Computed values

## Al1 In1 Sb2 (R3m), -1% uniaxial deformation along [0001]
GGA-PBE results
energy relative to the unstrained structure: 0.830 meV/atom
axial stress under uniaxial loading (tensile positive): -0.748 GPa

## As5 Ga8 Sb3 (Cm), +1.5% [001] uniaxial strain, lateral dimensions fixed
PET-OMAD-S (machine-learned potential) results
energy relative to the unstrained structure: 1.753 meV/atom
axial stress under uniaxial loading (tensile positive): 1.513 GPa

## GaAlAs2 (P3m1)
GGA-PBE results
remark: without LO-TO splitting
top zone-centre optical mode: 344 1/cm

## MgSn5O6 (P4mm)
LDA results
remark: doubtful: it includes the strain energy of another functional's geometry
E_f: -1.67 eV atom⁻¹

## NaCdSb (Pnma), +1.6% biaxial strain in the (001) plane
r²SCAN results
atomic volume: 27.3 Å³/atom

## Au3 Cs1 Se2 (P3̄m1), using the CsAu₃S₂ cell parameters
GGA-PBE results
hole effective mass (harmonic mean over directions): 0.603 m_0

## AlB2-type TiB2 (P6/mmm)
r²SCAN results
incompressibility: 261 GPa
measured: bulk modulus 256 GPa (hexagonal, from single-crystal elastic constants)

## Al2 La1 O6 Y1 (R32), (0001) plane strained biaxially by -2.4%
PET-OMAD-S (machine-learned potential) results
energy relative to the unstrained structure: 17.50 meV/atom
mean in-plane stress σ∥ (positive = tensile): -11.18 GPa

## O8 Si3 Sn1 (R3m)
LDA results
cell parameter a: 5.410 Å
c lattice constant: 27.32 Å
calculated density: 2.380 g/cm^3
⟨dNN⟩: 1.626 Å
shortest O–X distance (X in the first shell): 1.581 Å
longest O bond length in the first coordination shell: 1.636 Å

## PtCoOSe (R3m)
GGA-PBE results
atomic volume: 14.3 Å³/atom

## S3 Te1 W2 (P3m1), +1% uniaxial deformation along [11̄00]
rev-vdW-DF2 results
atomic volume: 19.7 Å³/atom

## Hf1 N5 Ti4 (R3̄m)
SevenNet-l3i5 (machine-learned potential) results
lowest Γ-point phonon frequency excluding acoustic modes (imaginary reported as negative): 96.27 1/cm

## HfSi3O8 (C2/m)
rSCAN results
atomic volume: 8.8 Å³/atom

## C1 Hf1 Mo1 N1 (P3m1), (0001) plane strained biaxially by -1.2%
r²SCAN results
N(E) within ~0.2 eV of EF: 0.740 states/eV per atom
average vF: 3.067 10⁵ m/s
energy relative to the unstrained structure: 4.641 meV/atom
mean in-plane stress σ∥ (positive = tensile): -4.343 GPa

## ZrNiSn (P-62m), on the lattice of ZrNiAl
GGA-PBE results
⟨dNN⟩: 2.607 Å
average of the 12 shortest interatomic distances from the Sn site: 2.859 Å

## wurtzite carborundum, (0001) in-plane biaxial strain of +2%, no out-of-plane cell relaxation
GW (G0W0@PBE) results
calculated VBM–CBM gap: 3.26 eV
measured: unstrained SiC (2H, P63mc): band gap 3.2 eV